Computed values

rev-vdW-DF2 gives As substituting for Si (site 3 of 3) in La2Pt3InSi4 [C222] (1 in 12) a D(E) averaged from about 0.4 eV below to about 0.4 eV above EF of 0.293 states/eV per atom. r2SCAN+D3(BJ) predicts that S substituting for P in Ba4Au2AsP [P2/m] (1 in 4) has a substitution energy of -2.25 eV. MACE-MPA-0 (machine-learned potential) predicts that Nb on the In site (NbIn) in In2CdO4 [I4_1/amd, #141] (1 out of 8) has a substitution energy of -1.83 eV. r2SCAN gives Al3Cu2Sc [P6/mmm, #191] a D(E) averaged from about 0.4 eV below to about 0.4 eV above EF of 0.279 states/eV per atom. TASK predicts that the (110) surface of NbMoPt4 [Pmmm] (9.1 Å film) has a D(E) averaged from about 0.2 eV below to about 0.2 eV above EF of 0.718 states/eV per atom. r2SCAN predicts that Ir on the Co site (IrCo) (site 2 of 2) in NiCo4Si10 [I4/mmm, #139] (12.5% Ir-doped) has a cell parameter a of 3.786 angstrom, a c of 26.85 angstrom, a mean dopant-site bond length (CN = 8) of 2.430 angstrom and a ΔV_atom/V_atom of 2.110 %. r2SCAN+rVV10 gives the (001) surface of Pd2In [Pnma] (16.5 Å film) a work function φ of 4.50 eV. PBEsol gives a neutral vacant Ga site (VGa) (site 2 of 2) in Ga2NiRh4Mn [P4/mmm, #123] (32-atom supercell) a D(E) averaged from about 0.4 eV below to about 0.4 eV above EF of 0.917 states/eV per atom, a degree of spin polarisation around EF of 8.20 %, a net spin magnetization integrated over the cell of 22.87 μB and a largest local magnetic moment (spin contribution) of 3.308 μB.